First-principles data

Crystal & Symmetry & System & Functional & Ce-O bond length (3 nearest O atoms) [Å] & Harmonic cerium–oxygen stretch constant for the 3 closest oxygen atoms [eV/Å²] & 4th shortest Ce–O interatomic distance [Å] & Bond-stretching force constant k between Ce and its 4th closest O atom [eV/Å²] \\
\hline
wurtzite ZnO & P63mc, #186 & Ce substituting for Zn, in the q = +2 charge state & r2SCAN meta-GGA & 2.13 & 10.2 & 2.19 & 7.8 \\